hcp In (P63/mmc), no spin by PBE -> shear modulus 4 GPa, Young's modulus 12 GPa; vs expt.: In (A6, I4/mmm): shear modulus = 3.68 GPa; In (I4/mmm): Young's modulus = 10.49 GPa (293 K, annealed)
TlNaO (P4/nmm) by HSE06 -> calculated least direct gap 1.40 eV, density 6.74 g/cm³, energy above competing phases 121 meV/atom
rhombohedral NaAsF6, compare: elements by RPBE -> volume in RPBE 17.51 Å³ per atom, formation energy in RPBE -2.291 eV per atom
BiI3 (P-31m) by DD-r²SCANH with spin-orbit coupling -> excess of the least direct gap over the band gap by DD-r2SCANH 0.00 eV
CoK2As2 (Amm2) by r2SCAN -> formation energy -0.41 eV/atom
Ca2Mn2SnGe (P4mm) by r²SCAN+rVV10 -> volume 22.9 Å³/atom
CuFeO2 (Pna21) by r2SCAN -> density 5.44 g/cm³, energy above competing phases 99 meV/atom, cohesive energy 4.71 eV/atom; vs expt.: CuFeO2 (delafossite, R-3m): density = 5.41 g/cm³
SBr2 (I-42d) by r²SCAN+D4 -> lattice energy 51.2 kJ/mol
Fe2BaO4 (Cmc21) by r²SCAN+U -> calculated band gap 3.57 eV
Pt2CaO4 (I41/a) by r2SCAN -> volume 12.4 Å³/atom
Nb2SiB (R-3m) by PBE -> shear modulus 90 GPa, Young's modulus 231 GPa
IrFe3F12 (R-3c) by r²SCAN+U -> calculated band gap 1.23 eV
MnAs2O7 (P-1) by r²SCAN+U -> volume 13.2 Å³/atom
KScS2O8 (C2/m) by PBE0 -> calculated least direct gap 7.35 eV, density 2.48 g/cm³, energy above competing phases 21 meV/atom; vs expt.: density = 2.49 g/cm³ (monoclinic, KFe(SO4)2 type, directly measured density)
Mo2WSe6 (Cmcm) by r²SCAN+D4 -> volume 20.8 Å³/atom
LaAuSe2 (P2/c) by PBEsol -> volume 26.6 Å³/atom
double perovskite TaLuSr2O6 by HSE06 -> calculated band gap 5.49 eV
CoNi (R-3m), double counting: fixed, kelvin: 600 by PBEsol+DMFT at 600 K with a fixed double counting, paramagnetic -> paramagnet's gap by DMFT 0.0 eV, mass enhancement by DMFT 2.2, electronic heat capacity coefficient γ by DMFT, per formula unit 29.9 mJ/(mol K²), paramagnet's largest lasting local moment along one axis by DMFT 0.8 μB, largest instantaneous local moment along one axis by DMFT 1.62 μB
RbCoF4 (P4/mmm) by r²SCAN+U -> net magnetic moment 0.00 μB/atom
LaTlBr4 (R-3m) by r2SCAN -> density 5.14 g/cm³, energy above competing phases 61 meV/atom, cohesive energy 3.71 eV/atom
Fe2BiLiO6 (Fdd2) by r²SCAN+U -> calculated least direct gap 0.78 eV
TiSBr (F-43m) by rev-vdW-DF2 -> formation energy -1.40 eV/atom
TcVBr6 (R-3) by r²SCAN+U+rVV10 -> density 5.10 g/cm³, energy above competing phases 87 meV/atom
CuLi2BN2 (P42/mnm) by r2SCAN -> volume 9.7 Å³/atom